Calculated properties

Task: estimate the r²SCAN+rVV10 result for NiPtS$_2$Br$_2$ in R-3m.
Answer: V/N 21.2 Å³/atom

Task: estimate the hybrid DFT (HSE06) result for B2OS2 in R3m.
Answer: computed bandgap energy 4.24 eV

Q: What does r²SCAN+U give for MnTiGeO₅ in #2?
A: The net spin moment is 0.00 μ_B/atom.

Q: What does DFT (r2SCAN) give for Be$_3$WN$_4$ in Pmn2$_1$ (temperature: 300)?
A: The lattice contribution to the c-axis thermal conductivity at 300 K from Boltzmann transport theory at the r2SCAN level is 30.44 W/mK.

Task: estimate the perturbation theory (r²SCAN) result for Mg$_5$ZnSb$_4$ in P3m1 (temperature: 300, bands: hse06, carriers: electrons, doping: 19).
Answer: AMSET input high-frequency relative permittivity 13.0

Q: What does r²SCAN+U give for Mg$_3$NiO$_4$ in R-3m?
A: The shear modulus is 128 GPa and the Young's modulus is 310 GPa.

Task: estimate the DFT (r2SCAN) result for Hf₂TcB₂ in #127.
Answer: V/N 12.9 Å³/atom

Task: estimate the AMSET without the carriers' screening of phonons (r²SCAN's bands fitted to HSE06's, with spin-orbit coupling) result for PbSn$_2$TeSe$_2$ in Pnma (temperature: 600, bands: hse06, carriers: electrons, doping: 19).
Answer: polar optical phonon scattering rate of electrons in the pure crystal at 600 K 119.6 per ps and S (AMSET, n$_e$ = 10¹⁹ cm⁻³, T = 600 K) -391 μV K⁻¹

Task: estimate the DFT (r2SCAN) result for Cu$_7$Ag in Pmmm.
Answer: formation energy per atom 0.05 eV per atom

Q: What does DFT (r2SCAN) give for the (30-31) surface of Mn$_3$Pt in P6$_3$/mmc?
A: The specific surface energy is 1.68 J/m2.

Task: estimate the r²SCAN, from the Fermi surface result for Tl$_4$Pb$_2$Bi in Immm.
Answer: average unscreened plasma frequency 6.34 eV

Q: What does r²SCANh give for SrAg2SiS4 in I222?
A: The V/N is 22.0 Å³/atom.

Task: estimate the hybrid DFT (HSE06) result for Ag3Mg2AuGe2Te8 in P-4.
Answer: computed bandgap energy 0.92 eV

Q: What does r²SCAN+rVV10 give for AgInTeSe in Pna2$_1$?
A: The bulk modulus is 48 GPa.

Task: estimate the HSE06, on the structure from r²SCAN result for GaMo$_4$Se$_4$S$_4$ in F-43m.
Answer: electronic part of the relative permittivity (ε$_{el}$) 9.88

Q: What does DFT (r2SCAN) give for the (11-26) surface of ZnBe$_4$Se$_5$ in R3m (remark: may be polar)?
A: The specific surface energy is 0.61 J/m2.

Task: estimate the DFT (r2SCAN) result for the (0 1 -1) surface of barium orthotellurate (Ba$_3$TeO$_6$) in P-1 (remark: perhaps lowered by a distortion).
Answer: specific surface energy 0.85 J/m2

Q: What does DFT-PBEsol give for Li$_2$BC in R3m?
A: The ρ is 1.55 g cm⁻³, the formation energy ΔE$_{cp}$ relative to the most competing phases is -1 meV/atom and the DOS at the Fermi level is 0.15 per eV per atom.

Task: estimate the DFT (r2SCAN) result for the (0 1 0) surface of boron oxyfluoride (BOF) in Pca2$_1$.
Answer: valence band maximum below the vacuum level 10.88 eV

Q: What does DFT (r2SCAN) give for the (1 1 2) surface of MgAuZn in P4/nmm?
A: The E$_{vac}$ − E$_F$ is 4.13 eV.

Task: estimate the DFT-PBEsol result for the (101) surface of PtHg2 in P4/mmm.
Answer: specific surface energy 0.89 J/m2

Task: estimate the Boltzmann equation in r²SCAN result for CeCuS$_2$ in P2$_1$/c.
Answer: off-diagonal share of the lattice thermal conductivity at 300 K from r2SCAN Boltzmann transport 22.95 % and mean phonon Γ/ω (r2SCAN, 300 K) 6.7 %

Q: What does an independent-particle absorption spectrum (r²SCAN+rVV10, shifted to HSE06's gap) give for Cs$_4$Cd$_3$Te$_7$ in Cm?
A: The computed absorption onset relative to the band gap is 0.09 eV, the birefringence value (Δn) at λ = 589 nm is 0.424 and the n at 589 nm is 2.63.

Q: What does DFT (r2SCAN) give for In$_8$SnO$_8$ in Fm-3m?
A: The ρ is 6.44 g cm⁻³, the formation energy ΔE$_{cp}$ relative to the most competing phases is 174 meV/atom, the cohesive energy (E$_{coh}$) is 3.92 eV per atom and the DOS at the Fermi level is 0.39 per eV per atom.